Calculations on RbAlAs2O7 [P-1] with DFT-r2SCAN yield a hole mass m_h at 6° off the b-axis of 3.6 m_e, a m_h* (7° from c*) of 6.6 m_e and a hole mass 12° off the a-axis of 21 m_e.
Calculations on Li2PaUO6 [R-3] with DFT-r2SCAN yield an occupation n_6d per Pa atom of 1.6, an occupied Pa 6d band centre relative to the VBM of -4.70 eV, an occupation n_5f per Pa atom of 1.5, an occupied Pa 5f band centre relative to the VBM of -3.42 eV, an occupation n_6d per U atom of 1.6 and an occupied U 6d band centre relative to the VBM of -4.73 eV.
With DFT-r2SCAN, we obtain for WPd6Ag [P4/mmm] an interband contribution to ε_2 at 3 eV of 20 and an interband contribution to ε_2 at 5 eV of 6.6.
With DFT-r2SCAN, we obtain for NaCa4F10 [C2/m] an energy above the hull (EAH) of 20 meV atom⁻¹, a cohesion energy of 4.99 eV atom⁻¹ and a mass density of 3.12 g/cm3.
With DFT-r2SCAN, we obtain for LaAg2Al [Pnma] an E_form of -0.3 eV atom⁻¹.
With r2SCAN+U, we obtain for LaNiO2(O2) [P-1] a C11 of 159 GPa, a C12 of 90.7 GPa, a C13 of 81.8 GPa, a C22 of 194 GPa, a C23 of 75.1 GPa and a C33 of 180 GPa.
Calculations on KInSe2 [C2/c] with r2SCAN+rVV10 shifted to the HSE06 gap yield a refractive index (589 nm, 4° from c) of 2.33, a refractive index n_b at 589 nm of 2.40 and an index of refraction at 589 nm approximately perpendicular to the bc-plane of 2.41.
Calculations on Cs2Th(NO3)6 [P21/c] with r2SCAN shifted to the HSE06 gap yield a refractive index in the long-wavelength limit of 1.64, an ε_∞ of 2.70, an optical constant n at 589 nm of 1.66, an optical birefringence (λ → ∞) of 0.046, a Δn at 589 nm of 0.049 and a reciprocal dispersive power of 42. In the lab, Cs2Th(NO3)6 (phase not stated) shows a refractive index of 1.613 (at 589 nm, greatest principal value).
With DFT-r2SCAN, we obtain for Ir2GeSi [Pmn21] a density of states at the Fermi energy of 0.50 per eV per atom.
Calculations on LaMg2AuGe [I4mm] with DFT-r2SCAN yield a wavelength of the dip in R(λ) of 510 nm and a reflectance at the dip minimum of 50 %.
With DFT-r2SCAN, we obtain for CuRhF6 [R-3] an electron density-of-states effective mass of 8.4 m_e, an effective DOS N_c (T = 300 K) of 6.1e+20 cm⁻³, a ΔE to next CB (same spin) of 0.00 eV, a separation between the spin-up and spin-down conduction band minima of 2.10 eV, an effective mass (holes) of 2.1 m_e and a hole DOS mass m_dh of 5.3 m_e.
With DFT-r2SCAN, we obtain for Cs2SiB4O9 [C2] a shortest B–O bond length of 1.36 angstrom, a shortest Si–O bond length of 1.61 angstrom and a shortest Cs–O bond length of 3.08 angstrom.
Calculations on V5Mn4Ir [P4/mmm] with r2SCAN with spin–orbit coupling yield a magnetocrystalline anisotropy energy per unit volume of 1.98 MJ/m³ and a magnetic anisotropy ΔE of 0.18 meV per magnetic atom.
Calculations on CuAu2F12 [C2/c] with DFT-r2SCAN yield an electron effective mass of 4.90 m_e.
With DFT-r2SCAN, we obtain for V3Cr3Ga2 [R32] a Cr quadrupolar coupling magnitude of 4.74 MHz, a max. NQR freq. (Cr) of 2.56 MHz, an EFG tensor eigenvalue V_zz for Ga of 1.40 ×10²¹ V/m², a gallium electric field gradient (EFG) asymmetry parameter of 0.00, a Ga quadrupolar coupling magnitude of 5.79 MHz and a max. NQR freq. (Ga) of 2.89 MHz.
With r2SCAN+U, we obtain for Rb2MnO4 [Pnma] an E_form of -1.7 eV atom⁻¹.